DFT results

[DFT (r2SCAN)] monoclinic CdPd6Zn3 (No. 11): net moment = 0.0 μB per atom
[r2SCAN+U] O3-CrKO2: net moment = 0.0 μB per atom
[DFT (r2SCAN)] orthorhombic Au3LaSn2 (No. 71): net moment = 0.0 μB per atom
[r2SCAN+rVV10] monoclinic CdGeI4 (No. 12): net moment = 0.0 μB per atom
[HSE06+D3] rhombohedral Bi2MgS4 (No. 166): net moment = 0.0 μB per atom
[DFT (r2SCAN)] Ba2AsO3N (Pnma): net moment = 0.0 μB per atom
[DFT (r2SCAN)] Mg2GaAsN4 (Pmn21): net moment = 0.0 μB per atom
[DFT (r2SCAN)] rhombohedral CuNi7S16 (No. 148): net moment = 0.1 μB per atom
[r2SCAN+rVV10] orthorhombic As3LaTh2 (No. 71): net moment = 0.0 μB per atom
[DFT (r2SCAN)] monoclinic Ag2CdGeS2Te2 (No. 5): net moment = 0.0 μB per atom
[DFT (r2SCAN)] Hf2NiAs (P21/m): net moment = 0.0 μB per atom
[DFT (r2SCAN)] tetragonal BN2Zr4 (No. 91): net moment = 0.0 μB per atom
[DFT (PBEsol)] MgPt3 (Pm-3m): net moment = 0.0 μB per atom
[DFT (r2SCAN)] monoclinic Cu2GeO3 (No. 9): net moment = 0.0 μB per atom
[DFT (r2SCAN)] tetragonal GaPd3 (No. 139): net moment = 0.0 μB per atom
[DFT (r2SCAN)] tetragonal CuO12Sr4W2Zn (No. 83): net moment = 0.0 μB per atom